[r2SCAN meta-GGA] Ag2La4HgSn in Pmmm: density of states within about 0.4 eV of the Fermi energy = 0.903 states/eV per atom, highest phonon frequency at q = 0 for the cell used in the calculation = 134.4 cm^-1